First-principles data

Ir₆Ta₇ (R3̄m) by r2SCAN => mean Bader charge (Ta) 1.08 e, mean Bader charge (Ir) -1.26 e
Th2Zn17-type Sm2Fe15Al2 (R-3m) by r2SCAN => mean Bader charge (Sm) 1.45 e, mean Bader charge (Fe) -0.31 e, mean Bader charge (Al) 0.90 e
C₁₀H₈BiCl₃N₂ (P1̄) by r2SCAN+rVV10 => mean Bader charge (N) -1.36 e, mean Bader charge (H) 0.10 e, mean Bader charge (Bi) 1.75 e, mean Bader charge (C) 0.21 e, mean Bader charge (Cl) -0.65 e
BaSrPtAg (F-43m) by r2SCAN => mean Bader charge (Ba) 1.16 e, mean Bader charge (Sr) 1.34 e, mean Bader charge (Pt) -1.62 e, mean Bader charge (Ag) -0.88 e
Ni₂AgTe₃ (P3̄m1) by r2SCAN => mean Bader charge (Ag) 0.18 e, mean Bader charge (Ni) 0.05 e, mean Bader charge (Te) -0.09 e
Cr₂Sc₂O₇ (C2/m) by r2SCAN+U => mean Bader charge (Sc) 2.14 e, mean Bader charge (Cr) 2.06 e, mean Bader charge (O) -1.20 e
K3Y2ScO6 (C2/m) by r2SCAN => mean Bader charge (K) 0.81 e, mean Bader charge (Y) 2.16 e, mean Bader charge (Sc) 2.07 e, mean Bader charge (O) -1.47 e
LaYCu2Ge2 (P-3m1) by r2SCAN => mean Bader charge (La) 1.54 e, mean Bader charge (Y) 1.75 e, mean Bader charge (Cu) -0.45 e, mean Bader charge (Ge) -1.19 e
PtMn₄Nb (F4̄3m) by r2SCAN => mean Bader charge (Nb) 1.07 e, mean Bader charge (Mn) 0.07 e, mean Bader charge (Pt) -1.35 e
NiGdGeSi (Cmcm) by r2SCAN => mean Bader charge (Gd) 1.56 e, mean Bader charge (Ni) -0.88 e, mean Bader charge (Ge) -0.78 e, mean Bader charge (Si) 0.10 e
VNi7Sb2As2 (I4/mmm) by r2SCAN => mean Bader charge (V) 1.16 e, mean Bader charge (Ni) -0.20 e, mean Bader charge (Sb) 0.27 e, mean Bader charge (As) -0.16 e
InRh₃La₂ (R3̄m) by r2SCAN => mean Bader charge (La) 1.32 e, mean Bader charge (Rh) -0.94 e, mean Bader charge (In) 0.17 e
AuAgCa₂ (P2₁/m) by r2SCAN => mean Bader charge (Ca) 1.38 e, mean Bader charge (Ag) -1.14 e, mean Bader charge (Au) -1.61 e
Zn₂Mg₉Ca₃ (Immm) by r2SCAN => mean Bader charge (Ca) 1.27 e, mean Bader charge (Mg) 0.17 e, mean Bader charge (Zn) -2.69 e
CoLa₃Te (P6₃/m) by r2SCAN+rVV10 => mean Bader charge (La) 0.90 e, mean Bader charge (Co) -1.13 e, mean Bader charge (Te) -1.57 e
PdRhTa₂ (I4/mmm) by r2SCAN => mean Bader charge (Ta) 1.00 e, mean Bader charge (Rh) -1.03 e, mean Bader charge (Pd) -0.98 e
ZrInFeSe₃ (Cmcm) by r2SCAN => mean Bader charge (Fe) 0.67 e, mean Bader charge (In) 0.71 e, mean Bader charge (Zr) 1.85 e, mean Bader charge (Se) -1.08 e
Fr₂S₂ (Immm) by r2SCAN+rVV10 => mean Bader charge (Fr) 0.80 e, mean Bader charge (S) -0.80 e
YNi3Ge2 (C2/m) by r2SCAN => mean Bader charge (Y) 1.73 e, mean Bader charge (Ni) -0.30 e, mean Bader charge (Ge) -0.41 e
NbYSi (P4/nmm) by r2SCAN => mean Bader charge (Y) 1.51 e, mean Bader charge (Nb) 0.45 e, mean Bader charge (Si) -1.96 e
Sc₄SiSeS₂ (P2/m) by r2SCAN => mean Bader charge (Sc) 1.62 e, mean Bader charge (Si) -1.93 e, mean Bader charge (Se) -1.44 e, mean Bader charge (S) -1.56 e
MoZrP (P6̄2m) by r2SCAN => mean Bader charge (Zr) 1.53 e, mean Bader charge (Mo) -0.02 e, mean Bader charge (P) -1.52 e
Sc₄PS₃ (Pm3̄m) by r2SCAN => mean Bader charge (Sc) 1.66 e, mean Bader charge (P) -1.89 e, mean Bader charge (S) -1.58 e
Hf4Ti2In3 (C2/m) by r2SCAN => mean Bader charge (Hf) 0.47 e, mean Bader charge (Ti) 0.71 e, mean Bader charge (In) -1.10 e
Sn₄Co (Fdd2) by r2SCAN => mean Bader charge (Co) -0.57 e, mean Bader charge (Sn) 0.14 e
C₁₄H₁₃N₃O₃ (Cc) by r2SCAN+rVV10 => mean Bader charge (C) 0.34 e, mean Bader charge (H) 0.14 e, mean Bader charge (O) -1.21 e, mean Bader charge (N) -1.00 e
Ca₃Sb₄ (Fdd2) by r2SCAN+rVV10 => mean Bader charge (Ca) 1.39 e, mean Bader charge (Sb) -1.05 e
Fe₇Y₃Si₂ (R3̄m) by r2SCAN => mean Bader charge (Y) 1.52 e, mean Bader charge (Fe) -0.48 e, mean Bader charge (Si) -0.59 e
GaSrCsF₆ (P312) by r2SCAN => mean Bader charge (Cs) 0.94 e, mean Bader charge (Sr) 1.73 e, mean Bader charge (Ga) 2.19 e, mean Bader charge (F) -0.81 e
Zr5CuGe3 (P63/mcm) by r2SCAN => mean Bader charge (Zr) 1.23 e, mean Bader charge (Cu) -1.02 e, mean Bader charge (Ge) -1.71 e
TlPdEr (P6̄2m) by r2SCAN => mean Bader charge (Er) 1.62 e, mean Bader charge (Pd) -1.10 e, mean Bader charge (Tl) -0.52 e
ordered Ge₀.₅Si₀.₅ (P6̄m2) by r2SCAN => mean Bader charge (Ge) -0.27 e, mean Bader charge (Si) 0.27 e